Simulation summary

Formula & Space group & System & Method & net magnetic moment μ [μB/atom] \\
\hline
Ti2CuZn3 & R-3m, rhombohedral & - & PBEsol & 0.40 \\
PuGaSn & P6/mmm, hexagonal & 1/1 SL & r2SCAN-L & 1.87 \\
Fe3Co3Pt2 & Pmm2, orthorhombic & 1/1 SL & MS-B86bl & 1.78 \\
EuCuSeF & P4/nmm, tetragonal & - & PBEsol & 1.75 \\